DFT results

HSE gives Si on Hf's site next to Si on Hf's site in HfSiO4 in I41/amd (in its lowest form at each charge) (remark: it may have changed its form; not checked against measurements) a change in defect formation energy at -2% biaxial strain in the (001) plane for charge state 0 of -522 meV. HSE predicts that the (Ba_Hf–H_i) defect complex in monoclinic hafnium dioxide (most stable configuration of each charge state) (remark: it may have changed its form; not checked against measurements) has a change in defect formation energy at -2% biaxial strain in the (001) plane for charge state -1, with the Fermi level at the VBM of 839 meV. HSE gives the point defect Cr_Al in rhombohedral perovskite lanthanum aluminum oxide (most stable configuration of each charge state) (remark: rough, as the host's stress is far from linear; the supercell may bias an open shell's anisotropy; it may have changed its form; not checked against measurements) a change in defect formation energy at -2% biaxial strain in the (001) plane for charge state 0 of 164 meV.